Calculated properties

r²SCAN run on amorphous InGaZnO₄ generated with a cooling rate of 270 K/ps, O atom (bonded to 1 In and 2 Ga; 2.82 Å from the defect) at an O vacancy holding one H (charge +1; as H on metal; the missing O was bonded to 2 In, 1 Ga and 1 Zn; nearest metals Ga at 1.8 Å, Zn at 2.2 Å, In at 2.6 Å, In at 2.8 Å and Ga at 3.3 Å) (remark: such values missed their lab check; a learned potential made the glass; the sign means little, as η is near 1) finished: ¹⁷O QCC (C_Q) = -5.06 MHz, electric-field-gradient (EFG) asymmetry η = 0.97